Calculations on trigonal PtAu<sub>2</sub>Bi<sub>6</sub> in #162 with r2SCAN+rVV10 yield a mean Bader charge on platinum atoms of -0.84 e, a mean Bader charge on gold atoms of -0.69 e and a mean Bader charge on bismuth atoms of 0.37 e.